DFT results

Compound & Space group & Case & Method & Remark & Result \\
\hline
monolayer of MoS2, then modified (S replaced by 2 O: 5.7 per nm²) & - & recoil ejection of SO2 from the surface, SO2 launched outward along the surface normal with 1.678 eV, all its atoms at one velocity, 2 S-O surface bonds, S 0.71 Å below the highest atom, 1.40 nm² cell at 0 K, single run, the outgoing fragment being the kicked atoms with any ligands still hanging on, minus any that broke away & r²SCAN molecular dynamics & may be off, as the trajectory didn't conserve energy well & rise of the departing fragment at 35.04 fs 0.52 Å; rise of the departing fragment at 248.04 fs 1.01 Å; rise of the departing fragment at 305.03 fs 1.51 Å; rise of the departing fragment at 368.03 fs 2.01 Å; rise of the departing fragment at 437.03 fs 2.52 Å; rise of the departing fragment at 512.03 fs 3.01 Å \\
amorphous Hf2Si2O5N2 & - & reaction Hf-O + H2 → Hf-H + H-O of one molecule with one Hf-O bond, at one 2.17 Å bond picked as typical, with the attacked Hf bonded to 6 O and 1 N, and the leaving O to 1 Si and 2 Hf at angles of 98° and 121° to the bond & r²SCAN+rVV10 & barely checked against measurements; a learned potential made the glass; other bonds change too; probably about 0.2 eV too low, to judge by coupled cluster on molecules; the search is unsure in glasses with a metal; the attacked bond doesn't fully break & reaction barrier measured from the free molecule and the empty glass 1.85 eV \\
SiCl4 adsorbed on Si-terminated PtSi(011) (axes b < a < c) precovered with 3.8 PF3 per nm² & - & in-plane cell area 1.58 nm² & optB88-vdW//rev-vdW-DF2 & the same calculation in rev-vdW-DF2 missed its lab check on clean surfaces; the layer has a lower arrangement that the search missed & chemisorption or physisorption energy (negative if bound) -0.53 eV; change in adsorption energy relative to the clean surface (positive = weaker binding) -0.02 eV \\
reaction AlH(Cp)* → AlH* + (Cp)* on Al/Cu-terminated η2-CuAl(001) (axes b < c < a) & - & - & rev-vdW-DF2 & this method missed its lab check & E_TS − E_IS, with the adsorbed reactant as initial state 0.28 eV \\
bilayer of CdI2-prototype ZnBr2 with antiparallel layers sliding from the AbC AcB to the AbC BaC stacking & - & registry given bottom first, anions in caps & optB86b-vdW & the same calculation in r2SCAN+rVV10 missed its lab check; sensitive to the choice of valence shells & shear domain wall width (Frenkel-Kontorova model) 3.08 nm \\
a-InGaO (In:Ga = 1:5) & - & O atom (bonded to 1 In and 2 Ga; 3.13 Å from the defect) at interstitial H (charge +1; as a hydroxyl; nearest metals Ga at 2.5 Å, In at 2.6 Å, Ga at 2.6 Å, In at 2.6 Å and Ga at 2.7 Å) & LAK on r²SCAN geometries & such values missed their lab check; a learned potential made the glass & electric quadrupole coupling constant C_Q of the O-17 nucleus 4.31 MHz \\
clean rhenium (0001) surface & - & ordered monolayer of the amine C10H6F17N (R-NH2 → RNH2*, R = 1H,1H,2H,2H-perfluorodecyl) & optB88-vdW on rev-vdW-DF2 geometries & this kind of calculation missed its lab check & optimal packing density among 2.54, 3.05 and 3.81 (lowest energy per molecule) 2.54 molecules/nm² \\
Al & Fm-3m, #225 & iridium atoms randomly occupying aluminum lattice sites, concentration of 2.9 per 100 host sites & DFT-PBEsol & - & density 3.31 g/cm³; volume change relative to the perfect crystal with the same number of lattice sites (uncertainty at least 0.5 percentage points) -1.7 % \\
lone C ad-atom on Ir(110) & - & - & r²SCAN+rVV10 & this method missed its lab check on barriers; the program warned about an electronic state; the slab's magnetism may be an artefact & minimum activation energy for surface diffusion by hopping 0.894 eV \\
a-InZnO (In:Zn = 1:5) & - & O atom (bonded to 4 Zn; 3.46 Å from the defect) at interstitial H (charge -1; as a hydroxyl; nearest metals Zn at 2.5 Å, Zn at 2.5 Å, Zn at 2.6 Å, Zn at 2.7 Å and In at 2.9 Å) & DFT-r2SCAN & not checked against measurements; a learned potential made the glass; it may ionize in a larger cell; metals trap two of the electrons, and in HSE06 such forms are almost never as stable as charge +1; includes a lasting rearrangement of the glass; without the cell's charged background, about 0.2 eV higher per unit of positive charge; with the core hole its sign may differ & initial-state O 1s core-level binding energy shift relative to the O average in the defect-free film 0.10 eV; change in the atom's initial-state O 1s binding energy on introducing the defect -0.02 eV \\
bcc W & - & V_W-mediated Nb_W diffusion, path: the lowest for long-range travel & RPBE & the same calculation in PBEsol missed its lab check & migration volume ΔV_m = ∂E_m/∂P 0.8 Å³; strain derivative of the migration barrier for biaxial strain in the (110) plane (tensile positive), minimum over orientations -71 meV/%; strain derivative of the migration barrier for biaxial strain in the (110) plane (tensile positive), maximum over orientations 42 meV/%; smallest signed change in migration barrier per unit tensile strain over all orientations, uniaxial stress along [100] -8 meV/%; max. dE_m/dε over orientations (uniaxial stress ∥ [100], tensile ε > 0) -4 meV/% \\
monoclinic ZrO2 & - & substitutional N on the O site neighboring substitutional C on the O site (NO–CO), charge +2, spin 1/2, on the O site with 3 Zr at a mean 2.09 Å and the O site with 3 Zr at a mean 2.09 Å, about C1 symmetry, nucleus: O with 4 Zr at 2.09 to 2.32 Å, 4.09 Å from the atom with the most spin & r²SCAN on HSE06 geometries & in a test radical the isotropic part was over 25% off the all-electron value & Fermi contact hyperfine coupling a_iso of ¹⁷O -9.35 MHz; axial component of the ¹⁷O hyperfine tensor, (A∥ − A_iso)/2 -2.81 MHz \\
C on Si's site near the interface of nitrided SiO2 on the polar faces of 4H-SiC & - & 0.7 Å deep on the 4H-SiC side of interface 1, nitrided SiO2/Si-face 4H-SiC(0001) & HISS & one site in one model; the same calculation in HSE06 missed its lab check & +1/0 trap level above the valence band edge of 4H-SiC 0.80 eV; 0/-2 trap level above the valence band edge of 4H-SiC 3.57 eV \\
TaN & Fm-3m & free-standing 0.42 nm diameter [111] nanowire, 10 atoms per repeat, as Ta5N5 & PBEsol + non-self-consistent spin-orbit coupling on rescaled r²SCAN geometries & - & smeared DOS at E_F (Fermi level inside the gap) 0.0013 states/(eV atom) \\
SiO2 on Si0.5Ge0.5(001) strained to Si & - & Si dangling bond (backed by two Si and one Ge, a centre of the Pb family) near the interface, 0.9 Å into the Si0.5Ge0.5 from interface 1, total charge 0, reaction: Si-H → bare Si + H in a nearby bond & DFT-HSE06 & one path at one site in one model; more than one step, with one saddle converged; this method missed its lab check & E_a (forward) 2.57 eV \\
clean (100) facet of TiN & - & ordered monolayer of the phosphonic acid C7H9O3P (R-PO(OH)2 → RPO3H* + ½ H2, R = benzyl), coverage 3.74 molecules nm⁻², 1 per surface cell & optB88-vdW on rev-vdW-DF2 geometries & this kind of calculation missed its lab check; such changes were mostly too negative; noisy by about 0.05 eV & WF shift vs. uncoated substrate 0.57 eV \\
a-GaZnO (Ga:Zn = 1:2) & - & O vacancy holding one H (charge 0; as H on metal; the missing O was bonded to 2 Ga and 1 Zn; nearest metals Ga at 1.7 Å, Ga at 2.0 Å, Zn at 2.1 Å, Zn at 2.5 Å and Zn at 3.4 Å) & HSE06 on r²SCAN geometries & not checked against measurements; a learned potential made the glass; this form is never the stable one in HSE06 & overall ESR hyperfine broadening from In, Ga and H nuclei (standard deviation σ) 89.5 mT; rms EPR linewidth ΔB_rms (whole pattern, In, Ga and H hyperfine structure, top-contributing nucleus left out) 12.1 mT; normalized participation ratio of the spin density (~160-atom cell) 0.041 \\
diamond(111) bearing one F atom on each of its top C atoms & - & etch step (*C)3CF + HF(g) → (*C)2CF2 + *CH (HF breaking the C-C back bond), simulation cell of 0.88 nm² & r²SCAN+rVV10 & not checked against measurements & energy change on adsorption of the intact reactant (negative if bound) -0.12 eV; energy of reaction (infinitely separated reactants to product) 7.92 eV \\
amorphous In-Ga oxide (In:Ga = 2:1) & - & Ga atom (with a share of the trapped electrons; neighbours O at 1.90, 1.92 and 1.92 Å; nearest metal Ga at 2.60 Å; 2.77 Å from the defect) at an O vacancy holding one H (charge -1; as H on metal; the missing O was bonded to 1 In and 2 Ga; nearest metals Ga at 1.8 Å, Ga at 2.0 Å, In at 2.4 Å, Ga at 2.8 Å and In at 3.1 Å) & DFT-r2SCAN & a learned potential made the glass; it may ionize in a larger cell; metals trap two of the electrons, and in HSE06 such forms are almost never as stable as charge +1 & Δn_s in the atomic sphere relative to the same atom without the defect 0.15 \\
interfacial Al in the Rh(111)/SiO2(0001) coincidence interface (crystalline SiO2, α-quartz structure, O-terminated) & - & areal solute density 1/0.81 nm⁻², commensurate 13:4 surface cells, θ = 13.9°, ε(SiO2) = -1.5%, -1.5% & DFT-r2SCAN & not checked against measurements; an idealized interface, with no sites tried inside the SiO2; may depend strongly on the coverage; the host has moments that may be an artifact; the fracture surfaces are metastable; the bare oxygen-rich face may have a lower form & free-surface segregation energy of a solute from a substitutional site in bulk Rh to the Rh fracture surface (negative if bound) -0.42 eV \\
pristine Mo(110) & - & band of the in-plane vibration of H bonded to three Mo (the highest in wavenumber of 3 such; one mode per cell) at the reacting site before the step SiH2* → SiH* + H* (earlier: SiH4 dissociates at its bond to H, then the fragment gives H to the face), in-plane cell area of 1.1 nm² & rev-vdW-DF2 & such values missed their lab check in r2SCAN+rVV10 & ν̃_harm 888 cm-1 \\
the gas-phase dissociative electron attachment e⁻ + CoFCl(tmeda) → CoF(tmeda) + Cl⁻ & - & tmeda: tetramethylethylenediamine & B2GP-PLYP-D3(BJ)//ωB97X-D3(BJ) & not checked against measurements; spin-contaminated & thermochemical threshold at 0 K 1.26 eV \\
monoclinic HfO2 & - & substitutional Ti on the Hf site neighboring substitutional Sn on the Hf site (TiHf–SnHf), charge +1, spin 1/2, about C1 symmetry, nucleus: Hf with 7 O at 2.03 to 2.23 Å, 2.23 Å from the atom with the most spin & r²SCAN on HSE06 geometries & - & atomic spin population (Voronoi partitioning) -0.012 electrons \\
B-Nb2O5 & - & Cr at an interstitial site (Cr_i) & DFT-r2SCAN & - & Bader charge on Cr for defect charge state q = +6 2.28 e; Bader charge on Cr for defect charge state q = +5 2.19 e; Bader charge on Cr for defect charge state q = +4 2.06 e; Bader charge on Cr for defect charge state q = +3 1.86 e; Bader charge on Cr for defect charge state q = +2 1.80 e; Bader charge on Cr for defect charge state q = +1 1.74 e \\